{"formula": "rhombohedral Al4PAs3", "sg": "R3m", "case": "under biaxial strain of -1% in the (0001) plane", "xc": "GFN1-xTB (tight binding)", "strain energy E_s [meV atom⁻¹]": 1.924, "avg. in-plane stress (+ = tension) [GPa]": -1.446}
{"formula": "monoclinic Mo2W2Se7S", "sg": "Cm", "case": "-1.5% [001] uniaxial strain", "xc": "PET-MAD-S 1.6+D3(BJ) (machine-learned potential)", "strain energy E_s [meV atom⁻¹]": 2.490, "uniaxial stress σ (positive in tension) [GPa]": -2.645}
{"formula": "tetragonal Zn2SnSiAs4", "sg": "I-42m", "case": "under biaxial strain of -1.6% in the (001) plane", "xc": "PBEsol", "strain energy E_s [meV atom⁻¹]": 3.835, "avg. in-plane stress (+ = tension) [GPa]": -1.710}
{"formula": "monoclinic Y2ScPt6Pd3 intermetallic", "sg": "C2/m", "case": "under biaxial strain of +0.75% in the (010) plane", "xc": "PET-MAD-S 1.6 (machine-learned potential)", "strain energy E_s [meV atom⁻¹]": 1.354, "avg. in-plane stress (+ = tension) [GPa]": 1.728}
{"formula": "RbMgAgTe2", "sg": "I-4m2", "case": "+1% uniaxial strain along [001]", "xc": "LDA", "strain energy E_s [meV atom⁻¹]": 0.303, "uniaxial stress σ (positive in tension) [GPa]": 0.357}
{"formula": "hexagonal magnesium molybdenum nitride MgMoN2", "sg": "P6_3/mmc", "case": "under biaxial strain of +3% in the (0001) plane", "xc": "optB88-vdW", "strain energy E_s [meV atom⁻¹]": 33.96, "avg. in-plane stress (+ = tension) [GPa]": 17.18}
{"formula": "zinc-blende HgSe", "sg": "F-43m", "case": "+2% biaxial strain in the (110) plane, other dimensions held", "xc": "r²SCAN", "strain energy E_s [meV atom⁻¹]": 7.839, "avg. in-plane stress (+ = tension) [GPa]": 2.043}
{"formula": "orthorhombic ZrSi2C3", "sg": "Imm2", "case": "under biaxial strain of -3.6% in the (100) plane", "xc": "r2SCAN-L", "strain energy E_s [meV atom⁻¹]": 47.68, "avg. in-plane stress (+ = tension) [GPa]": -17.86}
{"formula": "cubic CsRbNaAlH6", "sg": "F-43m", "case": "+1% biaxial strain in (001), no Poisson relaxation", "xc": "PBEsol", "strain energy E_s [meV atom⁻¹]": 0.556, "avg. in-plane stress (+ = tension) [GPa]": 0.598}
{"formula": "tetragonal Zn2Cu intermetallic", "sg": "P4/nmm", "case": "under biaxial strain of -3.6% in the (001) plane", "xc": "PET-OMat-S (machine-learned potential)", "strain energy E_s [meV atom⁻¹]": 2.363, "avg. in-plane stress (+ = tension) [GPa]": -0.915}
{"formula": "Ti6O", "sg": "P-31m", "case": "-1% biaxial strain in the (11-20) plane", "xc": "SevenNet-l3i5 (machine-learned potential)", "strain energy E_s [meV atom⁻¹]": 1.889, "avg. in-plane stress (+ = tension) [GPa]": -1.960}
{"formula": "zinc-blende AlAs", "sg": "F-43m", "case": "+3% uniaxial strain along [110], other dimensions held", "xc": "PBEsol", "strain energy E_s [meV atom⁻¹]": 8.128, "uniaxial stress σ (positive in tension) [GPa]": 3.713}
{"formula": "tetragonal rubidium gold iodide Rb5AuI4", "sg": "I4/mmm", "case": "under biaxial strain of +1% in the (001) plane", "xc": "optPBE-vdW", "strain energy E_s [meV atom⁻¹]": 0.879, "avg. in-plane stress (+ = tension) [GPa]": 0.288}
{"formula": "cubic mercury telluride", "sg": "F-43m", "case": "under biaxial strain of -3% in the (001) plane", "xc": "Stillinger-Weber (force field)", "strain energy E_s [meV atom⁻¹]": 9.573, "avg. in-plane stress (+ = tension) [GPa]": -1.538}
{"formula": "wurtzite indium antimonide", "sg": "P6_3mc", "case": "shear strain of +3% between the [0001] and [1-100] directions", "xc": "PBEsol+D3(BJ)", "strain energy E_s [meV atom⁻¹]": 1.452, "τ_shear [GPa]": 0.472}
{"formula": "delta-TaNO", "case": "under biaxial strain of -1.5% in the (001) plane", "xc": "optB88-vdW", "strain energy E_s [meV atom⁻¹]": 6.844, "avg. in-plane stress (+ = tension) [GPa]": -5.492}